DFT results

According to MEAM (force field), hexagonal Co-Pd compound Co₇Pd in P6̄m2, #187 (-0.5% biaxial strain in the (10-10) plane) has an E_strain of 0.776 meV/atom and a mean biaxial stress (tension positive) of -2.123 GPa.

At the DFT (r2SCAN) level, YTeF in P63/mmc shows a formation enthalpy of -2.86 eV atom⁻¹.